Calculated properties

formula	space group	method	result
lead iron plutonium oxide (Pb₂FePuO₈)	Cmmm, #65	r2SCAN	mean atomic volume 13.4 Å^3/atom
francium strontium antimonide (FrSrSb)	P4/nmm, #129	r2SCAN + spin-orbit coupling	VB spin splitting 0.00 meV; spin-splitting parameter α of the valence band 0.00 eV Å; CB spin splitting 0.00 meV; spin-splitting coefficient αCB 0.00 eV Å
MnScCl6	C2	r2SCAN+U+rVV10	effective mass of electrons 3.00 mₑ
C6H6ClN	Pnma	HSE06	calculated band gap 3.60 eV